Sc₄FeCo₃ intermetallic (I4/mmm) / PET-OMat-S (machine-learned potential) (remark: without LO-TO splitting) / maximum zone-center phonon frequency (no LO-TO splitting) 308 cm^-1
HfPdNiAl intermetallic (P6̄m2) / DFT (PBEsol) (remark: without LO-TO splitting) / maximum zone-center phonon frequency (no LO-TO splitting) 344 cm^-1
TiTaNb intermetallic (I4mm) / DFT (PBEsol) (remark: without LO-TO splitting) / maximum zone-center phonon frequency (no LO-TO splitting) 202 cm^-1
Ca8PtIn2 (C2/m) / DFT (PBEsol) (remark: without LO-TO splitting) / maximum zone-center phonon frequency (no LO-TO splitting) 203 cm^-1